Relaxed structures from a DFT study of O on As's site at the As core of the 30° Shockley partial in BAs (F-43m)

They can include metastable forms and reference structures, such as a clean host or a free molecule. Learned potentials proposed many of the starting structures, and made any amorphous part.

The defect in the dipole's cell (As287B288O, charge +1, net moment 0.1 μB), relaxed in r2SCAN:
576
Lattice="18.0959 -16.6167 0.8433 17.1672 16.6167 -0.6945 0 0 13.5337" pbc="T T T"
As 10.551 7.946 -0.267
B 12.525 8.632 -0.168
B 24.267 8.677 -0.216
B 14.58 3.102 -0.058
As 14.523 5.176 -0.114
As 20.4 5.185 -0.094
B 16.48 5.863 -0.092
B 22.34 5.89 -0.14
As 16.459 7.936 -0.104
As 22.322 7.957 -0.15
B 18.414 8.622 -0.1
As 12.543 10.718 -0.147
As 18.417 10.694 -0.073
B 14.519 11.397 -0.085
B 20.368 11.377 -0.093
As 18.511 2.417 -0.021
B 20.447 3.115 -0.048
As 20.4 13.447 -0.027
As 14.57 13.474 -0.015
B 16.545 14.166 0.011
As 10.898 -0.366 0.149
As 16.667 -0.35 0.086
B 12.823 0.333 0.076
B 18.597 0.344 0.066
B 11.18 -2.376 0.206
B 22.658 -2.406 0.223
As 24.711 -5.856 0.379
As 26.688 -3.018 0.421
As 7.085 -5.881 0.491
B 26.682 -5.132 0.472
B 5.176 -2.489 0.634
As 5.232 -0.392 0.747
B 28.707 -2.373 0.774
B 3.349 0.344 0.83
As 34.775 -0.356 0.974
B 32.858 0.354 1.02
As 3.551 2.426 1.01
B 5.561 3.089 1.08
As 28.854 -0.293 1.155
As 5.599 5.175 1.156
B 29.113 3.194 1.292
As 29.135 5.246 1.317
B 7.581 5.847 1.32
B 25.253 5.932 1.438
As 25.235 7.987 1.44
B 9.565 8.657 1.39
As 9.645 2.352 1.502
As 27.181 2.528 1.485
As 11.561 5.165 1.495
As 23.323 5.205 1.537
As 13.513 7.942 1.54
As 21.437 2.426 1.644
B 11.605 3.083 1.566
B 23.363 3.136 1.58
As 17.469 5.176 1.609
B 13.526 5.862 1.558
B 19.416 5.867 1.598
As 19.393 7.935 1.587
B 15.477 8.628 1.583
B 21.339 8.626 1.557
As 15.489 10.705 1.61
As 21.332 10.687 1.583
B 17.451 11.391 1.628
B 21.536 0.353 1.727
As 15.576 2.415 1.661
B 17.521 3.106 1.659
As 17.493 13.466 1.694
B 19.45 14.158 1.69
B 17.751 -13.475 1.844
As 8.105 -0.604 1.772
As 13.752 -0.354 1.805
As 19.604 -0.347 1.759
As 25.4 -0.292 1.751
B 9.904 0.297 1.828
B 15.684 0.344 1.769
As 15.793 -14.171 1.854
As 17.799 -11.402 1.906
B 19.762 -10.716 1.924
As 19.781 -8.639 1.948
B 15.865 -7.943 1.94
As 15.85 -5.874 1.927
B 17.798 -5.184 1.918
As 11.865 -3.146 1.946
As 17.754 -3.113 1.869
B 13.828 -2.418 1.865
B 19.7 -2.419 1.868
B 13.913 -10.692 1.953
As 13.916 -8.629 1.969
B 21.745 -7.954 1.991
B 9.994 -7.893 2.032
As 21.739 -5.873 1.972
As 9.958 -5.793 2.006
B 11.929 -5.202 1.971
B 23.702 -5.174 2.035
As 23.669 -3.093 1.964
B 25.621 -2.356 2.021
As 25.695 -8.667 2.139
As 27.677 -5.857 2.208
B 6.105 -5.245 2.223
B 27.168 0.575 2.172
As 6.077 -3.196 2.309
B 29.662 -5.194 2.376
B 7.905 -2.447 2.401
B 6.34 0.301 2.41
As 29.705 -3.112 2.451
B 31.708 -2.439 2.527
As 2.386 -0.364 2.507
B 0.467 0.348 2.553
As 31.904 -0.353 2.696
B 30.026 0.354 2.776
As 6.555 2.371 2.773
As 30.08 2.459 2.925
B 28.159 5.954 3.017
B 8.576 3.018 3.098
B 26.209 3.296 3.135
As 8.577 5.131 3.058
As 26.205 5.303 3.125
As 10.551 7.948 3.118
B 10.552 5.848 3.152
B 22.343 5.878 3.243
As 22.319 7.942 3.235
B 12.524 8.635 3.217
B 24.263 8.637 3.168
As 12.54 10.723 3.24
As 12.619 2.401 3.307
As 24.327 2.464 3.276
B 14.573 3.102 3.329
B 20.452 3.11 3.334
As 14.522 5.175 3.27
As 20.402 5.18 3.288
B 16.479 5.864 3.292
As 16.46 7.937 3.279
B 18.415 8.624 3.284
As 18.419 10.696 3.31
B 14.515 11.399 3.304
B 20.369 11.384 3.294
B 18.617 0.343 3.444
B 24.365 0.372 3.389
As 18.516 2.416 3.361
As 14.562 13.477 3.377
As 20.386 13.456 3.368
B 16.535 14.168 3.403
As 18.704 -14.177 3.526
B 16.757 -2.42 3.542
As 16.683 -0.349 3.465
As 22.48 -0.335 3.457
B 12.743 0.333 3.486
B 14.848 -13.461 3.571
B 20.681 -13.482 3.55
As 14.88 -11.392 3.625
As 20.735 -11.408 3.617
B 16.831 -10.706 3.606
As 16.842 -8.635 3.628
B 18.797 -7.948 3.634
As 18.785 -5.875 3.62
B 14.861 -5.187 3.614
B 20.74 -5.186 3.643
As 14.814 -3.12 3.569
As 20.697 -3.113 3.585
B 22.644 -2.406 3.609
As 10.811 -0.39 3.567
B 22.712 -10.733 3.678
As 10.985 -8.603 3.712
As 22.735 -8.646 3.699
B 12.937 -7.938 3.667
As 12.919 -5.879 3.655
B 10.908 -2.448 3.652
B 24.707 -7.956 3.796
As 24.713 -5.857 3.761
B 9.02 -5.224 3.787
As 26.703 -3.032 3.798
As 7.082 -5.924 3.884
B 26.689 -5.139 3.852
As 9.008 -3.173 3.854
B 5.157 -2.479 4.035
B 27.23 0.571 3.997
B 28.736 -2.39 4.136
As 5.335 -0.396 4.111
B 3.411 0.34 4.191
As 34.75 -0.355 4.384
As 28.987 -0.316 4.416
B 32.827 0.354 4.433
As 3.558 2.426 4.387
B 5.557 3.098 4.459
As 5.599 5.181 4.537
B 29.132 3.205 4.637
As 27.213 2.521 4.714
As 29.14 5.255 4.682
B 7.582 5.848 4.702
As 25.236 7.968 4.848
B 9.564 8.66 4.776
As 9.62 2.351 4.894
As 11.556 5.163 4.881
As 23.318 5.2 4.931
B 13.524 5.86 4.942
B 25.249 5.921 4.851
As 13.512 7.94 4.923
B 21.337 8.619 4.94
As 25.526 -0.278 5.011
As 15.579 2.413 5.041
As 21.431 2.423 5.036
B 11.593 3.08 4.951
B 17.522 3.105 5.04
B 23.356 3.133 4.972
As 17.469 5.176 4.991
B 19.416 5.864 4.98
As 19.392 7.932 4.97
B 15.478 8.626 4.966
As 15.49 10.702 4.993
As 21.331 10.68 4.966
B 17.452 11.39 5.012
B 15.691 0.342 5.139
B 21.516 0.35 5.136
As 17.492 13.465 5.08
B 19.446 14.161 5.078
As 15.785 -14.171 5.245
B 17.746 -13.473 5.234
As 13.768 -0.359 5.168
As 19.591 -0.348 5.162
As 17.796 -11.401 5.291
B 13.916 -10.689 5.33
B 19.76 -10.713 5.308
As 13.916 -8.628 5.348
As 19.78 -8.637 5.331
B 15.864 -7.942 5.321
As 15.848 -5.874 5.309
B 17.795 -5.185 5.301
As 11.915 -3.143 5.323
As 17.748 -3.114 5.251
As 23.682 -3.081 5.341
B 13.84 -2.431 5.258
B 19.694 -2.421 5.252
B 9.793 0.298 5.257
B 10.02 -7.973 5.441
B 21.747 -7.951 5.375
As 10.011 -5.928 5.437
As 21.743 -5.869 5.354
B 11.943 -5.209 5.359
B 23.708 -5.168 5.416
B 25.647 -2.344 5.384
As 25.695 -8.666 5.522
As 27.673 -5.854 5.594
B 6.106 -5.26 5.607
B 8.039 -2.569 5.607
As 6.106 -3.212 5.675
B 29.655 -5.187 5.766
As 29.693 -3.101 5.848
B 31.69 -2.431 5.921
As 8.032 -0.564 5.931
As 2.411 -0.363 5.872
B 6.23 0.329 5.862
B 0.495 0.351 5.921
As 31.807 -0.338 6.112
B 29.855 0.389 6.198
As 6.527 2.392 6.168
As 30.029 2.474 6.314
As 8.572 5.137 6.445
B 28.175 5.912 6.409
B 8.565 3.031 6.485
B 26.27 3.12 6.508
As 26.241 5.203 6.504
B 10.55 5.85 6.536
As 10.551 7.948 6.501
B 22.335 5.876 6.628
As 22.315 7.938 6.619
B 12.525 8.634 6.599
B 24.256 8.638 6.553
As 12.542 10.719 6.62
B 24.514 0.382 6.738
As 12.629 2.402 6.685
As 18.51 2.414 6.746
As 24.349 2.442 6.652
B 14.578 3.105 6.709
B 20.445 3.11 6.719
As 14.525 5.177 6.653
As 20.397 5.179 6.673
B 16.481 5.865 6.675
As 16.461 7.938 6.663
B 18.416 8.624 6.667
As 18.42 10.696 6.694
B 14.517 11.398 6.683
B 20.372 11.381 6.676
As 20.4 13.452 6.742
As 22.561 -0.337 6.818
B 12.8 0.332 6.844
B 18.596 0.342 6.832
As 14.569 13.475 6.756
B 16.544 14.167 6.786
As 18.711 -14.176 6.907
B 20.685 -13.481 6.931
B 16.761 -2.424 6.931
As 10.906 -0.388 6.923
As 16.667 -0.352 6.852
B 14.825 -13.467 6.959
As 14.87 -11.395 7.009
As 20.737 -11.407 6.999
B 16.826 -10.709 6.991
As 16.84 -8.636 7.011
B 18.797 -7.948 7.017
As 12.927 -5.891 7.042
As 18.787 -5.874 7.002
B 14.866 -5.191 7.001
B 20.744 -5.185 7.025
As 14.826 -3.122 6.954
As 20.703 -3.109 6.965
B 10.938 -2.472 7.024
B 22.657 -2.408 6.988
B 22.713 -10.731 7.062
As 10.998 -8.652 7.114
As 22.735 -8.645 7.083
B 12.941 -7.953 7.054
As 24.711 -5.856 7.146
B 24.707 -7.955 7.18
B 9.05 -5.304 7.161
B 26.682 -5.132 7.238
As 9.053 -3.286 7.204
As 26.688 -3.018 7.188
As 7.087 -5.937 7.266
B 5.175 -2.477 7.4
B 28.708 -2.372 7.541
As 5.228 -0.376 7.521
B 3.344 0.349 7.603
As 34.775 -0.355 7.745
B 32.858 0.355 7.789
As 3.546 2.432 7.778
As 28.854 -0.292 7.922
B 5.55 3.107 7.854
As 5.595 5.186 7.927
B 29.114 3.19 8.06
As 29.137 5.239 8.086
B 7.58 5.851 8.089
B 25.251 5.914 8.207
As 25.238 7.96 8.213
B 9.565 8.659 8.158
As 9.648 2.362 8.269
As 27.181 2.526 8.253
B 11.607 3.089 8.331
B 23.361 3.129 8.348
As 11.563 5.168 8.262
As 23.321 5.195 8.305
B 13.527 5.865 8.325
As 13.514 7.944 8.307
B 15.479 8.629 8.35
B 21.34 8.62 8.323
As 21.338 10.682 8.346
As 15.576 2.412 8.427
As 21.436 2.422 8.411
B 17.52 3.104 8.425
As 17.468 5.175 8.376
B 19.415 5.864 8.365
As 19.393 7.933 8.354
As 15.489 10.706 8.376
B 17.452 11.392 8.395
As 8.097 -0.567 8.532
As 19.604 -0.349 8.525
As 25.399 -0.293 8.518
B 15.682 0.341 8.534
B 21.536 0.35 8.494
As 17.504 13.467 8.466
B 19.47 14.159 8.466
As 15.791 -14.17 8.622
B 17.75 -13.474 8.613
As 17.758 -3.115 8.633
B 13.846 -2.435 8.642
B 19.702 -2.421 8.633
As 13.753 -0.363 8.566
B 9.906 0.311 8.582
As 17.798 -11.402 8.673
B 13.914 -10.696 8.721
B 19.761 -10.715 8.692
As 13.919 -8.634 8.736
As 19.78 -8.639 8.715
B 15.867 -7.946 8.707
As 15.854 -5.878 8.692
As 21.739 -5.874 8.74
B 11.947 -5.216 8.743
B 17.8 -5.186 8.684
As 11.924 -3.15 8.704
As 23.668 -3.094 8.731
B 10.025 -7.987 8.83
B 21.745 -7.955 8.76
As 10.018 -5.946 8.829
B 23.701 -5.175 8.802
B 25.621 -2.357 8.788
As 25.694 -8.664 8.907
B 8.074 -2.571 8.887
B 27.168 0.574 8.941
As 27.676 -5.856 8.975
B 6.116 -5.258 8.984
As 6.137 -3.207 9.04
B 29.661 -5.193 9.144
As 29.704 -3.112 9.219
B 6.35 0.311 9.189
B 31.707 -2.439 9.296
As 2.393 -0.364 9.281
B 0.471 0.348 9.324
As 31.903 -0.353 9.464
B 30.026 0.353 9.546
As 6.554 2.378 9.538
As 30.08 2.458 9.695
As 8.577 5.132 9.827
B 28.167 5.931 9.8
B 8.574 3.021 9.862
B 26.209 3.292 9.905
As 26.206 5.297 9.898
B 10.552 5.849 9.918
As 10.551 7.949 9.885
B 24.263 8.627 9.934
As 24.327 2.461 10.044
As 14.522 5.174 10.036
B 22.342 5.875 10.01
As 16.461 7.937 10.045
As 22.318 7.936 10.002
B 12.524 8.635 9.984
B 18.416 8.624 10.05
As 12.54 10.723 10.007
As 12.62 2.398 10.07
As 18.516 2.415 10.128
B 14.573 3.101 10.094
B 20.452 3.108 10.101
As 20.402 5.178 10.055
B 16.479 5.863 10.058
As 18.421 10.698 10.073
B 14.516 11.399 10.071
B 20.375 11.382 10.055
As 14.564 13.476 10.144
As 20.441 13.454 10.13
As 16.686 -0.351 10.229
As 22.479 -0.336 10.225
B 12.746 0.329 10.242
B 18.619 0.343 10.21
B 24.364 0.37 10.157
B 16.539 14.167 10.17
As 18.704 -14.178 10.295
B 14.848 -13.462 10.34
B 20.681 -13.483 10.322
As 14.842 -3.124 10.329
B 16.774 -2.422 10.313
As 10.817 -0.403 10.32
As 14.88 -11.393 10.394
As 20.735 -11.409 10.387
B 16.831 -10.707 10.375
As 16.843 -8.635 10.397
B 12.945 -7.949 10.44
B 18.798 -7.948 10.402
As 12.936 -5.889 10.423
As 18.786 -5.875 10.388
B 14.875 -5.192 10.383
B 20.741 -5.187 10.411
As 20.697 -3.113 10.353
B 10.932 -2.466 10.388
B 22.644 -2.407 10.377
B 22.712 -10.733 10.452
As 11.001 -8.641 10.506
As 22.734 -8.646 10.47
As 24.713 -5.857 10.529
B 9.04 -5.258 10.519
B 24.707 -7.956 10.565
As 7.087 -5.937 10.648
B 26.688 -5.139 10.619
As 9.032 -3.204 10.579
As 26.702 -3.032 10.565
B 5.253 -2.49 10.793
B 27.229 0.569 10.766
B 28.735 -2.39 10.903
As 5.365 -0.407 10.883
B 3.43 0.331 10.962
As 34.751 -0.356 11.151
As 28.986 -0.317 11.184
B 32.827 0.353 11.201
As 3.566 2.419 11.155
B 5.567 3.083 11.233
As 5.604 5.172 11.31
B 29.133 3.2 11.412
As 27.213 2.519 11.484
As 29.143 5.247 11.462
B 7.584 5.846 11.471
B 9.564 8.659 11.543
As 11.553 5.156 11.647
B 25.249 5.927 11.621
As 25.238 7.977 11.619
As 9.613 2.331 11.656
B 11.588 3.069 11.713
B 23.356 3.135 11.74
As 23.319 5.203 11.699
B 13.522 5.856 11.708
B 19.414 5.863 11.747
As 13.511 7.938 11.69
As 19.389 7.928 11.736
B 15.478 8.625 11.733
B 21.332 8.615 11.705
As 21.318 10.67 11.726
As 25.526 -0.278 11.779
As 15.58 2.414 11.806
As 21.432 2.425 11.804
B 17.523 3.105 11.807
As 17.469 5.174 11.758
As 15.492 10.702 11.758
B 17.455 11.389 11.776
As 17.505 13.464 11.84
B 19.467 14.157 11.834
As 13.774 -0.359 11.926
As 19.592 -0.348 11.929
B 15.697 0.344 11.904
B 21.516 0.351 11.903
As 15.785 -14.172 12.014
B 17.747 -13.475 12.002
As 11.942 -3.154 12.049
As 17.754 -3.114 12.021
B 13.875 -2.425 12.014
B 19.698 -2.42 12.022
B 9.785 0.266 12.007
As 17.797 -11.402 12.059
B 13.917 -10.691 12.102
B 19.76 -10.714 12.077
As 13.92 -8.63 12.121
As 19.781 -8.637 12.1
B 21.747 -7.951 12.144
B 15.867 -7.943 12.093
As 15.852 -5.875 12.079
As 21.743 -5.869 12.123
B 11.95 -5.217 12.12
B 17.799 -5.185 12.071
As 23.682 -3.082 12.109
B 10.019 -7.959 12.213
As 10.01 -5.907 12.194
B 23.708 -5.168 12.184
B 25.646 -2.344 12.152
As 25.695 -8.667 12.29
As 27.673 -5.855 12.362
B 6.078 -5.278 12.366
B 29.655 -5.188 12.533
As 6.157 -3.246 12.469
B 8.204 -2.832 12.522
As 29.692 -3.102 12.614
As 2.418 -0.367 12.636
B 6.287 0.259 12.631
B 31.689 -2.433 12.686
As 8.093 -0.7 12.734
B 0.499 0.348 12.686
As 31.806 -0.34 12.878
As 6.552 2.351 12.934
B 29.855 0.387 12.967
As 30.031 2.47 13.084
As 8.574 5.129 13.211
B 28.17 5.928 13.181
B 8.57 3.019 13.251
B 26.27 3.125 13.276
As 26.24 5.211 13.273
B 10.55 5.846 13.302
As 12.626 2.403 13.449
As 24.35 2.446 13.419
O 8.96 -3.548 13.527
B 24.514 0.384 13.505
As 22.561 -0.335 13.585
As 18.715 -14.178 13.673
B 14.825 -13.468 13.727
B 20.69 -13.486 13.697
As 14.824 -3.119 13.722
As 20.704 -3.108 13.735
B 16.762 -2.421 13.701
As 14.871 -11.396 13.779
As 20.739 -11.411 13.766
B 16.826 -10.709 13.759
B 22.715 -10.735 13.83
As 16.842 -8.636 13.78
B 12.938 -7.946 13.823
B 18.798 -7.948 13.786
As 12.922 -5.883 13.811
As 18.788 -5.873 13.771
B 14.864 -5.189 13.769
B 20.744 -5.184 13.794
B 8.988 -4.992 13.793
As 10.989 -8.626 13.886
As 22.736 -8.647 13.85
B 24.707 -7.956 13.947
